Calculated properties

Task: estimate the r2SCAN result for ErNi4Ir (space group P6/mmm, hexagonal).
Answer: volumetric mass density 11.69 g/cm3, E_hull (compound itself excluded from the hull) 70 meV per atom and electronic DOS g(E_F) 0.63 per eV per atom

Task: estimate the r2SCAN+rVV10 result for alpha-MoO3.
Answer: weighted surface energy of the Wulff shape 0.36 J m⁻², dominant facet family's share of the equilibrium crystal shape (ECS) area 54 %, Wulff shape flatness 2.44, elongation of the crystal's equilibrium form 1, Wulff crystal sphericity 0.75 and ΔE_f (5 nm particle) -2.026 eV per atom

Q: What does r2SCAN+rVV10 give for GdO (space group P-3m1, trigonal) (remark: the magnetic order is undecided)?
A: The maximum on-site magnetic moment is 7.55 μB, the μ_0M is 0.00 T, the magnitude of the spin polarisation of the Fermi-level density of states is 0.00 % and the magnetic energy difference ΔE = E_other − E_FM (lowest-energy other order) is -3 meV per magnetic atom.

Q: What does r2SCAN give for the Ni7Al(111) surface (space group Fm-3m, cubic)?
A: The γ_surf is 2.07 J m⁻².

Task: estimate the r2SCAN result for Zn5InTe6 (space group R3m, rhombohedral).
Answer: volumetric mass density 5.70 g/cm3, E_hull (compound itself excluded from the hull) 34 meV per atom and cohesive energy (E_coh) 2.47 eV per atom

Q: What does PBEsol give for LaSc7In8F48 (space group R-3, rhombohedral)?
A: The volumetric mass density is 3.57 g/cm3 and the E_hull (compound itself excluded from the hull) is 14 meV per atom.

Task: estimate the r2SCAN, against HSE06's band edges result for the H interstitial in LiBaAlTe3 (space group Cmcm, orthorhombic).
Answer: donor ionization energy 0.77 eV, acceptor ionization energy 0.90 eV and min(E_T − E_V, E_C − E_T) for the deepest defect level 0.77 eV

Q: What does r2SCAN give for a neutral Se monovacancy in BaSrNdAlSe5 (space group Fmmm, orthorhombic) (Se-rich growth conditions)?
A: The E_form is 2.97 eV.

Task: estimate the r2SCAN result for NiCu7 (space group Fm-3m, cubic).
Answer: bulk modulus 172 GPa

Q: What does r2SCAN give for MgWN2 (space group P63/mmc)?
A: The volume is 9.7 Å³ per atom.

Task: estimate the r2SCAN result for the Sr12Al14O32Te(110) surface (space group I-4, tetragonal) (remark: may be polar).
Answer: γ_surf 1.19 J m⁻²

Task: estimate the r2SCAN result for the ZnWO4(211) surface (space group P-43m, cubic).
Answer: γ_surf 0.67 J m⁻²